Computed values

1. ordered Hf₀.₇₅Ti₀.₂₅O₂ (space group I4̄2m, tetragonal), scandium replacing hafnium: the study of a defect (r2SCAN, along one configuration coordinate) total Huang-Rhys (HR) factor of the defect centre 36.8, width of the acceptor-related luminescence band at room temperature 0.799 eV
2. MgC₂₀N₂F₂₈ (space group P1̄, triclinic), boron replacing carbon: the study of a defect (r2SCAN+rVV10, along one configuration coordinate) total Huang-Rhys (HR) factor of the defect centre 3.5, width of the acceptor-related luminescence band at room temperature 0.617 eV